Calculated properties

SrAlGeF in P4/nmm, holes | r2SCAN+SOC (remark: The undoped crystal's own electrons and holes change the coefficient by 10 μV/K or more up to 10²⁰ per cm³ at 300 K, up to 10²⁰ at 600 K and up to 10²¹ at 900 K, and the second set's often at heavier doping and lower temperature too. Those values hang on the overlap, and on giving electrons and holes the same relaxation time. r2SCAN can close a real gap. HSE06 gives these bands no gap) | thermoelectric power (TEP) at 300 K with doping of 1e+18 per cubic centimetre 43 uV/K | thermoelectric power (TEP) at 300 K with doping of 1e+19 per cubic centimetre 47 uV/K | thermoelectric power (TEP) at 300 K with doping of 1e+20 per cubic centimetre 77 uV/K | thermoelectric power (TEP) at 300 K with doping of 1e+21 per cubic centimetre 40 uV/K
Au2F6Pt in P21/c, #14, free carriers (electrons) | HSE06+SOC | thermoelectric power (TEP) at 300 K with doping of 1e+18 per cubic centimetre -650 uV/K | thermoelectric power (TEP) at 300 K with doping of 1e+19 per cubic centimetre -452 uV/K | thermoelectric power (TEP) at 300 K with doping of 1e+20 per cubic centimetre -258 uV/K | thermoelectric power (TEP) at 300 K with doping of 1e+21 per cubic centimetre -88 uV/K